Computed values

At the DFT-r2SCAN level, TaFeIrAl (F-43m) shows a reflectance at 450 nm of 46 %, a reflectance at 550 nm of 46 %, a reflectance at 633 nm of 46 % and a reflectance at 650 nm of 46 %.
According to r²SCAN+rVV10, tetragonal Sr4La2Bi3O2 (strontium lanthanum bismuth oxide) (#139) has a reflectance at 450 nm of 35 %, a reflectance at 550 nm of 36 %, a reflectance at 633 nm of 31 % and a reflectance at 650 nm of 31 %.